Computed values

compound, system, theory, remark, result
N on O's site in amorphous In-Ga-Zn oxide (In:Ga:Zn = 1:3:2), "at an O site originally bonded to Ga at 1.86 Å, Ga at 1.87 Å, Ga at 2.19 Å, In at 2.30 Å", HISS, "a learned potential made the glass; not checked against measurements, and a related check on crystals missed; a single hole may be bound too weakly; one site in one model; includes a lasting rearrangement of the glass", E_CBM - E(+/0) 1.34 eV; E(+/0) - E_VBM 2.34 eV
electron-impact dissociative attachment of MoF4(NH2) gas forming MoF3(NH2) and F⁻, -, CCSD(T)//ωB97X-D3(BJ), not checked against measurements; some of this molecule's thresholds have a large triples correction, reaction threshold energy from thermochemistry at 0 K 1.31 eV